DFT results

HSE06 gives self-trapped holes (a peroxide at charge +2) in amorphous In-Ga-Zn oxide (In:Ga:Zn = 1:4:1) (remark: a learned potential made the glass; not checked against measurements, and a related check on crystals missed) a standard deviation over sites at the top of the valence band of the transition level (+2/0) of 0.23 eV and a standard deviation over sites at the top of the valence band of the transition level above valence band (+2/0) of 0.25 eV.

r²SCAN predicts that self-trapped holes (a peroxide at charge +2) in amorphous Ga-Zn oxide (Ga:Zn = 1:5) (remark: a learned potential made the glass; not checked against measurements, and a related check on crystals missed) has a standard deviation over sites at the top of the valence band of the transition level (+2/0) of 0.18 eV and a standard deviation over sites at the top of the valence band of the transition level above valence band (+2/0) of 0.20 eV.